DFT results

Formula; Symmetry; System; Theory; Remark; Result; expt.
Ni3Mn3AsP2; P-6; Al atom occupying a Ni lattice site, sublattice concentration 1/9; PBE; not the ground state; "lattice constant a 6.023 Å; lattice parameter c 3.454 Å; ⟨dNN⟩ (dopant site, 4-fold coordination) 2.418 Å; change in cell volume per atom 0.798 %"; -
B2 AlSc; Pm-3m; -; PBE; -; "lattice constant a 3.380 Å; density 3.094 g cm⁻³; average nearest-neighbor distance 2.927 Å; Al–neighbour distance averaged over the 8 closest atoms 2.927 Å"; a = 3.45 Å (CsCl type, 298 K)
spinel Y2MgSe4; -; Hf atom occupying an Y lattice site, 12.5% Hf doping; PBE; -; "lattice constant a 11.61 Å; ⟨dNN⟩ (dopant site, 6-fold coordination) 2.722 Å; change in cell volume per atom -1.841 %"; -
NbTiC; P3m1; -; PBEsol; -; "lattice constant a 3.058 Å; lattice parameter c 4.896 Å; density 6.399 g cm⁻³; average nearest-neighbor distance 2.135 Å; shortest nearest-neighbor distance 2.116 Å"; -
RuCuAl4; I422; Cd substituting for Al, 6.25% Cd; PBEsol; -; "lattice constant a 5.977 Å; lattice parameter c 5.155 Å; ⟨dNN⟩ (dopant site, 15-fold coordination) 3.018 Å; change in cell volume per atom 1.897 %"; -
Ga3AuZrHf; R3m; Sn atom occupying a Ga lattice site, sublattice concentration 1/12; PBE; -; "lattice constant a 5.360 Å; lattice parameter c 13.06 Å; ⟨dNN⟩ (dopant site, 6-fold coordination) 2.783 Å; change in cell volume per atom 1.872 %"; -
Zn2MgO3; P3m1; -; PBE; -; "lattice constant a 3.290 Å; lattice parameter c 15.72 Å"; -
WMoSi4; Pmmn; -; PBE; -; "lattice constant a 3.223 Å; b-axis length 7.868 Å; lattice parameter c 6.450 Å; density 7.963 g cm⁻³; average nearest-neighbor distance 2.606 Å; shortest nearest-neighbor distance 2.597 Å"; -